Calculated properties

## CaMgSi2O6 with an amorphous structure, reaction Ca-O + HF → Ca-F + H-O of one molecule with one Ca-O bond, product configuration, at one 2.31 Å Ca–O bond chosen for a low transition state, attacked Ca bonded to 6 O, leaving O bonded to 1 Si and 2 Ca at 108° and 132° to it
r²SCAN+rVV10 results
remark: a learned potential made the glass; other bonds change too; the molecule falls apart with no barrier; the attacked bond doesn't fully break
QTAIM charge of the attacked Ca center: 1.67 e
Bader charge on the leaving O atom: -1.52 e
q_Bader(F of the molecule): -0.87 e
Bader effective charge of the H atom that undergoes transfer: 0.67 e

## a-InGaZnO (In:Ga:Zn = 10:1:1), O atom (bonded to 2 In and 1 Ga; 3.29 Å from the defect) at an O vacancy holding one H (charge +1; as H on metal; the missing O was bonded to 3 In and 1 Zn; nearest metals In at 2.2 Å, In at 2.3 Å, Zn at 2.7 Å, In at 2.7 Å and Zn at 3.6 Å)
r2SCAN meta-GGA results
remark: not checked against measurements; a learned potential made the glass; without the cell's charged background, about 0.2 eV higher per unit of positive charge; with the core hole its sign may differ
initial-state O 1s core-level binding energy shift relative to the O average in the defect-free film: 0.10 eV
initial-state oxygen 1s core-electron binding energy minus that of the same atom without the defect: -0.07 eV

## m-ZrO2, complex of Sc on the Zr site and N on the O site, charge +1, spin 1/2, on the O site with 3 Zr at a mean 2.09 Å, about C1 symmetry, nucleus: N with 1 O at 1.38 Å, 1 Sc at 2.13 Å and 1 Zr at 2.25 Å, part of the defect and with the most spin
HSE06 hybrid DFT results
¹⁴N isotropic hyperfine coupling constant: 31.8 MHz
¹⁴N anisotropic hyperfine constant b (A∥ = a + 2b): 40.0 MHz
¹⁴N NQCC: -7.22 MHz
electric field gradient asymmetry parameter: 0.48
net spin within the atom's Voronoi cell: 0.787 electrons
s-orbital spin population in the atom's PAW sphere: 0.021 electrons

## InGaZnO4 (amorphous, low density, 5.53 g/cm³), O atom (bonded to 2 Ga and 1 Zn; 3.47 Å from the defect) at interstitial H (charge +1; as a hydroxyl; nearest metals In at 2.7 Å, In at 2.8 Å, In at 3.0 Å, Ga at 3.2 Å and Ga at 3.3 Å)
r2SCAN meta-GGA results
remark: not checked against measurements; a learned potential made the glass; includes a lasting rearrangement of the glass; without the cell's charged background, about 0.2 eV higher per unit of positive charge; with the core hole its sign may differ
initial-state O 1s core-level binding energy shift relative to the O average in the defect-free film: 0.17 eV
initial-state oxygen 1s core-electron binding energy minus that of the same atom without the defect: 0.53 eV

## a-HfO2 functionalized with OH at 6.7 groups/nm², surface Hf atom (bonded to 6 O, and to O of the adsorbate; 3.0 Å below the adsorbate-free surface's top heavy atom) beside intact adsorbed SiMe3(OH), adsorbed at an areal density of 0.84/nm²
HSE06 ΔSCF on r²SCAN+rVV10 geometries results
remark: its lab check passed, but had no case like this; one small patch, and a learned potential made the glass; less sure for a transition metal in a compound
ΔE_B(Hf 4f7/2) relative to the substrate line: 0.47 eV

## amorphous indium zinc oxide with an atomic In:Zn ratio of 2:1, Zn atom (bonded to 4 O; 2.46 Å from the defect) at interstitial H (charge -1; as a hydroxyl; nearest metals Zn at 2.5 Å, Zn at 2.6 Å, In at 2.7 Å, In at 2.8 Å and In at 2.9 Å)
r2SCAN meta-GGA results
remark: not checked against measurements; a learned potential made the glass; metals trap two of the electrons, and in HSE06 such forms are almost never as stable as charge +1; includes a lasting rearrangement of the glass; without the cell's charged background, about 0.2 eV higher per unit of positive charge; with the core hole its sign may differ
initial-state Zn 1s core-level binding energy shift relative to the Zn average in the defect-free film: 0.06 eV
initial-state zinc 1s core-electron binding energy minus that of the same atom without the defect: -0.23 eV

## a-InGaZnO (In:Ga:Zn = 1:1:4), O atom (bonded to 1 Ga and 2 Zn; 2.84 Å from the defect) at an O vacancy holding one H (charge -1; as H on metal; the missing O was bonded to 1 In, 1 Ga and 2 Zn; nearest metals Ga at 1.9 Å, Zn at 2.1 Å, In at 2.4 Å, Zn at 2.6 Å and In at 3.3 Å)
r2SCAN meta-GGA results
remark: such values missed their lab check; a learned potential made the glass; it may ionize in a larger cell; metals trap two of the electrons, and in HSE06 such forms are almost never as stable as charge +1
oxygen-17 quadrupolar coupling C_Q: 5.76 MHz
quadrupolar asymmetry parameter η_Q: 0.76

## intermediate formed during Hf–O scission of the HfO2 model cluster Hf(OH)F2-OHf(OH)3 by aqueous HF, 3 further explicit waters, etchant at 1 mol/L, a path on which the metal first binds the new group; at this point: with the bond whole and a new group other than water on the metal
B3LYP-D4/C-PCM results
length of the Hf–O bond to the leaving group: 2.165 Å

## otherwise H-saturated Si(111) surface, band of the rock of SiH3 bonded to Si (2 modes per cell) at the reacting site after the step Si2H6(g) → Si2H5* + H* (at two neighbouring top atoms (bare Si and bare Si)), 1.2 nm² surface cell
DFT (PBEsol) results
remark: not checked against measurements; the product may have lower forms; rough, from few k-points
IR band intensity per simulation cell (sum over both field directions parallel to the surface): 39 km/mol

## zinc-blende GaSb, interstitial Co atom
HSE06 hybrid DFT results
remark: this charge state isn't settled
d_min(Co–Ga), q = +1: 2.64 Å

## amorphous gallium zinc oxide with an atomic Ga:Zn ratio of 2:1, O atom (bonded to 2 Ga and 1 Zn at 1.84 to 1.96 Å), quenched sample no. 5, free of defects
HSE06 on r²SCAN geometries results
remark: such values missed their lab check; a learned potential made the glass
oxygen-17 quadrupolar coupling C_Q: 5.55 MHz

## freestanding rutile-type GeO2 (P42/mnm) nanosheet with (110) faces and a thickness of 4 cation layers, 2×1 in-plane cell, uptake of 2 HCl per face per 36 Å²
r²SCAN on r²SCAN+rVV10 geometries results
remark: not checked against measurements; sensitive to the arrangement of H
unsigned vacuum potential jump ΔV_vac between opposite faces: 0.01 eV

## double-layer WSSe with AbA BcB stacking order and S-terminated outer surfaces (planes S, W, Se, Se, W, S), at 4 GPa vertical pressure, sites listed from the bottom up, capitals for anions
rev-vdW-DF2 results
remark: not checked against measurements
energy of the valence band top measured from the vacuum level above: -5.750 eV
CBM energy referenced to the top-surface vacuum level: -4.496 eV

## the reaction Ni(acac)2(g) + 3 O2(g) → Ni(s) + 10 CO(g) + 7 H2(g), acac: acetylacetonate
ωB97M-V with measured sublimation enthalpies results
remark: this method missed its lab check
heat of reaction at 298 K (ΔH): -3.34 eV

## initially bare W(110), then modified (added H: 7.1 per nm²), recoil ejection of WH from the surface, kick along the outward normal to the group WH as a whole with ligands that it shared with its neighbours, which has 10 W-W, 2 W-H and 2 H-W bonds to the surface and whose W lies 1.07 Å below the highest atom, 0.85 nm² cell at 0 K
r²SCAN molecular dynamics results
remark: not checked against measurements
estimated outward kinetic energy E_k retained by the tungsten atom after ejection by a recoil of 11.43 eV: 0.53 eV
estimated outward kinetic energy E_k retained by the tungsten atom after ejection by a recoil of 15.06 eV: 4.16 eV

## reaction Co(EtCp)2* → Co(EtCp)* + (EtCp)* on Si-terminated CoSi2(111) precovered with 4.7 I per nm², supercell area of 1.49 nm²
r²SCAN+rVV10//rev-vdW-DF2 results
remark: the same calculation in rev-vdW-DF2 missed its lab check on clean surfaces' barriers; DFT didn't follow the whole path; the clean surface's value is doubtful
difference in gas-referenced transition-state energy between the covered and clean surfaces (covered − clean): 0.60 eV

## SiH4* + F* → SiH3* + HF* reaction on the (131) facet of C54-phase TiSi2 (Si/Ti-terminated, a < b < c)
harmonic transition-state theory on optB88-vdW//rev-vdW-DF2 results
remark: the same calculation in rev-vdW-DF2 missed its lab check on barriers; a lower path, on which other bonds change too, may exist
log10 of the forward reaction rate per site in s⁻¹ at unit coverages and 200 °C: -8.0
log10 of the forward reaction rate per site in s⁻¹ at unit coverages and 300 °C: -4.3
log10 of the forward reaction rate per site in s⁻¹ at unit coverages and 400 °C: -1.8
log10 of the reverse rate coefficient in s⁻¹ per surface site at 300 °C, for unit coverages of the reacting species: 4.4

## CH3CHCHC(CH3)O adsorbed on Al/Cu-terminated θ-CuAl2(101)
optB88-vdW//rev-vdW-DF2 results
remark: the same calculation in rev-vdW-DF2 missed its lab check
E_ads (negative if bound): -1.84 eV
formation energy taking CH4(g), H2O(g) and H2(g) as reference states: 3.47 eV

## bare Ir(111), C atom (bonded to 3 H and N; one of 8 alike) of intact adsorbed Ti(NMe2)4, coverage 0.98 per nm²
r²SCAN ΔSCF on r²SCAN+rVV10 geometries results
remark: not checked against measurements
core-level C 1s binding-energy shift (relative to C bonded to 3 H and N in gaseous Ti(NMe2)4, a mean over 8 such atoms, after adding the adsorbate-free surface's work function): -0.04 eV
initial-state part of the C 1s shift (relative to C bonded to 3 H and N in gaseous Ti(NMe2)4, a mean over 8 such atoms, after adding the adsorbate-free surface's work function): 2.19 eV
final-state (screening) part of the C 1s shift (relative to C bonded to 3 H and N in gaseous Ti(NMe2)4, a mean over 8 such atoms, after adding the adsorbate-free surface's work function): -2.23 eV

## F⁻-mediated oxidation of the Si-H linkage of cluster SiH(GeH3)2-H (SiGe model) by H2O2 in H2O, +3 explicit H2O, [preassociated etchant] = 1 M, stepwise oxidation
PBE0-D3(BJ)/SMD//B3LYP-D4 results
remark: this method missed its lab check
Gibbs free energy of the reactant complex relative to the separated reactants at 25 °C: 20.3 kJ mol⁻¹
Gibbs free energy of the first transition state (Si-O bond formation and 2 H transfers) relative to the separated reactants at 25 °C: 78.5 kJ mol⁻¹
ΔG_IM relative to the sum of the isolated reactants (adduct intermediate, T = 25 °C): 70.4 kJ mol⁻¹
G_rel of TS2 (H–O formation + Si–H scission + O–O scission + H transfer, 25 °C, zero at isolated reactants): 113.2 kJ mol⁻¹
ΔG(separated reactants → product complex) at 25 °C: -386.1 kJ mol⁻¹

## O_i near the Al2SiO5/GaN(0001) interface, 0.0 Å into the amorphous Al2SiO5 from interface 2, the N face, (000-1), of GaN against Al2SiO5, bonded to 1 Al + 3 Ga at charge +2, bonded to 1 Ga + 2 Si at charge -2
HSE06 hybrid DFT results
remark: one site in one model; this method missed its lab check
isotropic 14N hyperfine splitting constant of the atom bearing the most spin density, in the -1 charge state: 38.2 MHz

## β-Ga2O3, complex of an O vacancy and C on the O site, O sites with 3 Ga ligands, mean bond length 1.91 Å, and 4 Ga ligands, mean bond length 2.01 Å, net spin moment 0 μB when the charge is 0 and 1 μB when it is -1
r2SCAN meta-GGA results
remark: one charge is never the lowest (negative U); one vibration describes it poorly; such values missed their lab check
Huang–Rhys factor for lattice relaxation after the charge-state change -1 → 0, evaluated in charge state 0: 73
energy of the effective phonon mode at charge 0, 1D configuration coordinate for the 0/-1 transition: 18 meV
energy of the effective phonon mode at charge -1, 1D configuration coordinate for the 0/-1 transition: 22 meV

## cubic Sc2O3 (Ia-3), Ir on Sc's site, on the 8a site with 6 O neighbours at a mean 2.12 Å
r²SCAN with HSE06 band edges results
remark: spin-orbit coupling matters here, and is left out; less sure for a partly filled d or f shell; the host's gap may be too narrow
ε(0/3-) − E_v: 4.73 eV
E_c − ε(0/3-): 0.96 eV

## fluorinated hexagonal La2O3(0001), with 15.0 F per nm², band of the symmetric La-F stretch of F bonded to two La (mixed with the antisymmetric La-F stretch of F bonded to four La; antisymmetric La-F stretch of F bonded to three La; one mode per cell), 1.2 nm² surface cell
DFT (PBEsol) results
remark: not checked against measurements; one of several forms of this termination; less sure, as it couples to atoms that were held
infrared band strength per cell for out-of-plane polarisation: 2.9 km/mol